According to hybrid DFT (HSE06), the (100) surface plane of indium(III) phosphide (InP) (space group P4$_2$/mnm, tetragonal) (d$_{slab}$ = 17.9 Å) has a computed energy band gap of 1.7 eV. In the lab, bulk InP (sphalerite, F-43m) shows a band gap of 1.35 eV (at Γ). At the r2SCAN+SOC level, the (100) surface of Hf4NbC5 (space group I4/m) (7.2 Å film) shows a computed energy band gap of 0.0 eV. At the DFT (r2SCAN) level, MnCo2Bi3S6 (space group C2/m) shows a computed energy band gap of 0.0 eV. At the hybrid DFT (HSE06) level, the (001) surface of NaHF2 (space group Pnnm) (10.3 Å film) shows a computed energy band gap of 8.7 eV. According to DFT (PBEsol), V$_3$Ti (001) (space group P4/nmm, tetragonal) (d$_{slab}$ = 12.5 Å) has a computed energy band gap of 0.0 eV. According to DFT (r2SCAN), the (11-20) surface of LiSrP (space group P-6m2) (8.5 Å film) has a computed energy band gap of 0.7 eV. At the HISS level, AgPdY$_2$ (110) (space group P4/mmm, tetragonal) (d$_{slab}$ = 19.8 Å) shows a computed energy band gap of 0.0 eV. At the r2SCAN+rVV10 level, a (100)-oriented SrAg$_{2}$GeSi surface (space group I4mm) (d$_{slab}$ = 4.4 Å) shows a computed energy band gap of 0.0 eV. At the hybrid DFT (HSE06) level, In2GaP2Sb (space group Cm) shows a computed energy band gap of 0.6 eV. According to HISS, ZnSrOTe (11$\bar{2}$0) (space group P6$_3$mc, hexagonal) (d$_{slab}$ = 4.2 Å) has a computed energy band gap of 3.9 eV. At the DFT (PBEsol) level, BiLuO$_4$ (010) (space group C2/c, monoclinic) (d$_{slab}$ = 5.5 Å) shows a computed energy band gap of 0.9 eV. At the DFT (LDA) level, TiAl5 (space group C2/m) shows a computed energy band gap of 0.0 eV.